1. tetragonal (P42/nmc) HfO2 with Sc on 3.12% of the cation sites and H on 1.56% of the anion sites, stress-free, one quasi-random Hf31ScO63H cell: r2SCAN+rVV10 (remark: this method missed its lab check; functionals disagree widely) average clamped static dielectric constant 76.5, lowest principal static dielectric constant at constant strain 17.1, second-largest principal static permittivity at constant strain 101.7, largest principal static dielectric constant at fixed strain 110.6
2. hydroxylated monoclinic HfO2(-111), with 2.3 terminal OH and 2.3 bridging OH per nm², band of the bend of OH bonded to two Hf (the 2nd highest in wavenumber of 4 such; one mode per cell) at the reacting site before the step (O)2HfCl2* + H2O → (O)2HfCl(OH)* + HCl (earlier: HfCl4 binds at O-H and loses Cl as HCl, then the grafted group loses Cl as HCl to another O-H), 1.3 nm² cell: rev-vdW-DF2 (remark: not checked against measurements) infrared band strength per cell for out-of-plane polarisation 4.9 km/mol
3. polar Pca2₁ phase of ZrO<sub>2</sub> with 6.25 cat.% Fe and compensating vacancies on 1.56% of O sites, zero pressure, one Zr<sub>30</sub>Fe<sub>2</sub>O<sub>63</sub> SQS: r2SCAN+rVV10 (remark: not checked against measurements) calculated bandgap energy (counting any defect levels) 2.18 eV
4. MgCp2 adsorbed on bare α-quartz SiO2(0001), closed by siloxane bridges, coverage 0.70 × 10¹⁴ cm⁻², molecular state: r2SCAN+rVV10 sum of the net atomic Bader charges over the adsorbate 0.01 e, change in vacuum level on adsorption 0.02 eV
5. InGaZnO<sub>4</sub> in the amorphous phase, In atom (bonded to 5 O; 3.38 Å from the defect) at an O vacancy holding one H (charge -1; as H on metal; the missing O was bonded to 2 In and 1 Ga; nearest metals Ga at 2.1 Å, Ga at 2.3 Å, In at 2.6 Å, In at 2.8 Å and In at 3.5 Å): DFT-r2SCAN (remark: not checked against measurements; a learned potential made the glass; it may ionize in a larger cell; metals trap two of the electrons, and in HSE06 such forms are almost never as stable as charge +1; without the cell's charged background, about 0.2 eV higher per unit of positive charge; with the core hole its sign may differ) initial-state In 1s core-level shift (CLS) from the mean In binding energy in the defect-free film -0.18 eV, initial-state In 1s core-level shift (CLS) from the same atom's binding energy in the pristine structure 0.02 eV
6. amorphous oxide with a metal composition of In:Ga:Zn = 4:2:3, In atom (neighbours O at 2.12, 2.19, 2.19, 2.23, 2.24 and 2.47 Å; nearest metal Zn at 3.09 Å; 4.97 Å from the defect) at an O vacancy (charge +1; the missing O was bonded to 3 In and 1 Zn; nearest metals Zn at 2.0 Å, In at 2.1 Å, In at 2.6 Å, In at 3.1 Å and Zn at 3.6 Å): HSE06 on r2SCAN geometries (remark: not checked against measurements; a learned potential made the glass; it may ionize in a larger cell; this method's Ga and In couplings were 30 to 70% too small in two measured radicals; the isotropic part lacks core polarization; this form is never the stable one in HSE06) Fermi contact term for ¹¹⁵In 221 MHz, ¹¹⁵In HFCC (smallest-magnitude principal component) 216 MHz, intermediate-magnitude principal value of the ¹¹⁵In hyperfine tensor 216 MHz, A<sub>max</sub>(¹¹⁵In) (hyperfine principal value of largest magnitude) 231 MHz
7. gas-phase ion-pair formation e⁻ + InH2(OMe) → InH2⁺ + OCH3⁻ + e⁻: PBE0-D3(BJ)//ωB97X-D3(BJ) (remark: not checked against measurements) reaction threshold energy from thermochemistry at 0 K 8.45 eV
8. wurtzite GaN [P63mc], N on Ga's site, charge -1, spin 1/2, about Cs symmetry, nucleus: Ga with 4 N at 1.86 to 1.97 Å, 3.45 Å from the atom with the most spin: r2SCAN on HSE06 geometries C<sub>Q</sub>(⁶⁹Ga) -25.9 MHz, N↑ − N↓ in the atom's Voronoi cell 0.001 electrons
9. the gas-phase dissociation Si(iBu)F3⁻ → SiF3 + iBu⁻: ωB97M-V//ωB97X-D3(BJ) (remark: not checked against measurements; the ion is at best metastable; a dipole-bound anion wouldn't show in this basis) 0 K dissociation energy 3.37 eV
10. clean Co(0001), Si atom (in SiH; bonded to H, and to 3 Co of the surface) of reacted SiH2I2 (split into SiH (on Co), H (on Co) and 2 × I (on Co)), coverage 1.19 × 10¹⁴ cm⁻²: r2SCAN ΔSCF on r2SCAN+rVV10 geometries (remark: its lab check passed, but had no case like this; other products may be lower) binding energy of the Si 2p3/2 photoemission line (zero at the Fermi level, calibrated using one measured line) 98.85 eV
11. a-Si:H (10% H, H<sub>12</sub>Si<sub>108</sub> cell), reaction Si-Si + H2 → Si-H + H-Si of one molecule with one Si-Si bond, typical-bond average, N = 3: PBE0-D3(BJ) on r2SCAN+rVV10 geometries (remark: barely checked against measurements; a learned potential made the glass; some cells of the glass have a lower form; probably about 0.2 eV too low, to judge by coupled cluster on molecules) transition state energy E<sub>TS</sub> (referenced to the free gas and pristine glass) 2.04 eV
12. cubic AlLi<sub>2</sub>Pd [F-43m]: PBEsol + Boltzmann transport with electron-phonon scattering (remark: the same calculation in r2SCAN missed its lab check) electron-phonon resistivity ρ<sub>e</sub>-ph at T = 295 K 7.21 μΩ·cm, phonon-limited electron mean free path at 295 K, calculated as ρλ divided by the phonon-limited resistivity 11.3 nm
13. dissociative electron attachment to gas-phase TaCl<sub>3</sub>(NH<sub>2</sub>) yielding TaCl<sub>2</sub>(NH<sub>2</sub>)⁻ + Cl: PBE0-D3(BJ)//ωB97X-D3(BJ) (remark: not checked against measurements; a ground state's spin is unsure) reaction threshold energy from thermochemistry at 0 K 3.70 eV
14. cubic Cu [Fm-3m], substitutional S on the Cu site at the maximum of the generalized stacking fault energy (GSFE) curve for 1/6[11-2] slip on the (111) plane: RPBE on r2SCAN geometries (remark: not checked against measurements) segregation energy at the site closest to the fault plane (negative = bound) -0.154 eV
15. substitutional nitrogen impurity (N_O) in an amorphous oxide of In and Ga in the atomic ratio 1:1, at an O site originally bonded to Ga at 1.82 Å, In at 2.03 Å, Ga at 2.11 Å: DFT-HSE06 (remark: a learned potential made the glass; not checked against measurements, and a related check on crystals missed; a single hole may be bound too weakly; one site in one model; includes a lasting rearrangement of the glass) donor level (1+/0) below E<sub>c</sub> 0.50 eV, acceptor level (0/1-) below E<sub>c</sub> 0.99 eV, donor level (1+/0) above E<sub>v</sub> 2.27 eV, acceptor level (0/1-) above E<sub>v</sub> 1.78 eV
16. gaseous InCl(AsH3), name: (arsine)chloroindium: ωB97X-D3(BJ) Hirshfeld charge on In 0.29 e, Hirshfeld charge on Cl -0.37 e, Hirshfeld charge on the arsine ligand 0.08 e
17. gas-phase ion-pair formation e⁻ + ZrCpH3 → ZrH3⁺ + Cp⁻ + e⁻: PBE0-D3(BJ)//ωB97X-D3(BJ) (remark: not checked against measurements) reaction threshold energy from thermochemistry at 0 K 10.35 eV
18. c-Si, H<sub>i</sub>-H<sub>i</sub> associate, charge 0, nearly D2d symmetry, local vibrational mode: the highest of 4, mainly a stretch of H-H: DFT-r2SCAN anharmonic fundamental wavenumber without mode coupling 3427 cm-1, anharmonic wavenumber of the first overtone 6469 cm-1, anharmonic fundamental wavenumber with deuterium substituted for both hydrogen atoms 2502 cm-1, anharmonic H/D frequency ratio 1.370, relative anharmonic correction to the harmonic frequency -9.5 %
19. free-standing wurtzite (P6_3mc) ZnO(0001) slab with 2 cation layers, 2×2 cell, with 1 × (O²⁻ added on the positive face and O²⁻ taken off on the negative face) per 36 Å² cell, faces named by its polarization as cut: r2SCAN+rVV10 (remark: not checked against measurements; the film left that phase as it relaxed, and what it became depends on the search; the phase may yet survive in DFT) Δd_1,2/d<sub>bulk</sub> (cation layers counted from the positive-polarization face) -8.0 %
20. bare RuAl(110), surface Ru atom (bonded to 6 Al and 4 Ru, and to Cl and Mo of the adsorbate; 0.1 Å above the adsorbate-free surface's top heavy atom) beside reacted MoCl5 (split into Cl4Mo (on Al and Ru) and Cl (on Al and Ru)), coverage 1.00 per nm²: r2SCAN+rVV10 (remark: other products may be lower) shortest Ru–Al bond 2.53 angstrom, longest Ru–Al bond length 2.69 angstrom, shortest Ru–Ru bond 2.98 angstrom, longest Ru–Ru bond 3.09 angstrom, Ru–Cl(ads) bond length 2.43 angstrom, Ru–Mo(ads) bond length 3.15 angstrom
21. an isolated pair of neutral Cl and Mo atoms, lowest electronic state found, spin-unrestricted: scalar-relativistic LDA (remark: unlike r2SCAN's) N↑ − N↓ at 1.6 Å separation 3
22. addition of one CH<sub>2</sub>N<sub>5</sub>⁻ ligand to [Cu(CH<sub>2</sub>N<sub>5</sub>)(H<sub>2</sub>O)<sub>5</sub>]⁺ in water to form neutral [Cu(CH<sub>2</sub>N<sub>5</sub>)<sub>2</sub>(H<sub>2</sub>O)<sub>3</sub>] with loss of 2 H<sub>2</sub>O, ligand, in any protonation state: 5-aminotetrazolate: r2SCAN-D4/SMD//B3LYP-D4 with no outer waters (remark: the same calculation in ωB97M-V/SMD missed its lab check; the method's mean absolute error on like measurements is 8.8 log units) log K for binding at 25 °C 8.3
23. amorphous Si<sub>3</sub>N<sub>4</sub>, surface groups: 4.3 NH<sub>2</sub>/nm² + 4.3 NH/nm², reaction [C4H11N]* + MoCl5 → [C4H11N]·MoCl5 at a full inhibitor layer of butylamine (bound by BuNH2 → C4H11N*; 1.7 per nm²), A = 1.16 nm² per cell: r2SCAN+rVV10 (remark: an unconfirmed saddle; one patch of a glass that a learned potential made; the slab has a lower form) d<sub>TS</sub>(Mo–N), reacting atoms 4.09 angstrom, d<sub>TS</sub>(N–Si), reacting atoms 3.11 angstrom
24. gas-phase dissociation HfMeF → HfF + CH3: CCSD(T)//ωB97X-D3(BJ) (remark: not checked against measurements; the spin-orbit correction may lower a closed shell slightly too much) D_0 2.93 eV
25. atomic O adsorbed on Ru/Si-terminated CsCl-type RuSi(110): r2SCAN+rVV10//rev-vdW-DF2 (remark: the same calculation in rev-vdW-DF2 missed its lab check) formation energy ΔE<sub>f</sub> with respect to gaseous H<sub>2</sub>O and H<sub>2</sub> -0.30 eV
26. reaction [Hf(OH)<sub>4</sub>(H<sub>2</sub>O)<sub>2</sub>] + NCS⁻ + H⁺ ⇌ [Hf(NCS)(OH)<sub>3</sub>(H<sub>2</sub>O)<sub>2</sub>] + H<sub>2</sub>O in aqueous solution, ligand, in any protonation state: thiocyanate: ωB97M-V/C-PCM//B3LYP-D4 with no outer waters and a literature proton hydration energy (remark: not checked against measurements, and ωB97M-V/SMD's mean absolute error on binding constants is 8.1 log units) log K value for the reaction at 25 °C 6.8
27. the gas-phase reaction Ag(NEt2) → Ag + NEt2: ωB97M-V//PBE0-D3(BJ) (remark: not checked against measurements) bond dissociation energy at 298 K (as an enthalpy) 129.3 kJ mol⁻¹, reaction Gibbs free energy at 298 K and 1 bar 91 kJ mol⁻¹, reaction Gibbs free energy at 500 K and 1 bar 65 kJ mol⁻¹, reaction Gibbs free energy at 700 K and 1 bar 39 kJ mol⁻¹
28. an adlayer of atomic N on Sc/Si-terminated ScSi(010) (axes c < a < b), 1.16 nm² cell: harmonic free energies on optB88-vdW//rev-vdW-DF2 (remark: not checked against measurements; rough, and ignores reactions; a lower bound, as no denser layer was counted) equilibrium adlayer density at 200 °C in 10 Pa N<sub>2</sub> 15.5 per nm², equilibrium adlayer density at 300 °C in 10 Pa N<sub>2</sub> 15.5 per nm², equilibrium adlayer density at 400 °C in 10 Pa N<sub>2</sub> 15.5 per nm²
29. Bi_Ta in a-TaN, arithmetic mean over sites: RPBE on r2SCAN geometries (remark: not checked against measurements; a learned potential made the glass) site-substitution energy against elemental bulk Bi and Ta 4.48 eV
30. antipolar orthorhombic (Pbca) Hf0.5Zr0.5O2 with Mg on 9.38% of the cation sites and compensating vacancies on 4.69% of the O sites, stress-free, one quasi-random Zr15Hf14Mg3O61 cell: r2SCAN+rVV10 unit-cell volume per cation site 33.07 Å^3
31. dissociation of an isolated TaCl<sub>2</sub>Br<sub>3</sub> molecule into TaCl<sub>2</sub>Br<sub>2</sub> and Br⁻ upon capture of a free electron: r2SCAN-D4//ωB97X-D3(BJ) (remark: not checked against measurements) reaction threshold energy from thermochemistry at 0 K -0.27 eV
32. tetragonal Al<sub>2</sub>Cu [I4/mcm], free-standing [100] NW (diameter 0.43 nm), Al<sub>4</sub>Cu<sub>2</sub> per period, 6 atoms in total: RPBE on rescaled r2SCAN geometries (remark: partly reconstructed from the ideal cut) density of states at the Fermi level 0.324 states/(eV atom)